* RuCl2(CO)3 adsorbed on Ru(0001) precovered with 15.7 Zn per nm², 1.59 nm² cell: RPBE//rev-vdW-DF2 (remark: the same calculation in rev-vdW-DF2 missed its lab check on clean surfaces; it may split as it lands; an adsorbed state may be short-lived; the clean surface's cell may differ in width) change in E<sub>ads</sub> with respect to the pristine surface (positive = less strongly bound) 1.93 eV